{"compound": "triclinic Cs4Re6(CN)4S9", "space_group": "P-1", "method": "r2SCAN+rVV10", "energy above hull (E_hull) [meV atom⁻¹]": 0.0, "E_coh per atom [eV per atom]": 5.43, "mass per unit volume [g/cm3]": 5.12, "energy of formation including the spin-orbit interaction [eV per atom]": -0.645}
{"compound": "tetragonal Na2HgSiS4", "space_group": "I-4", "method": "r2SCAN+rVV10", "ΔE_f [eV per atom]": -0.9}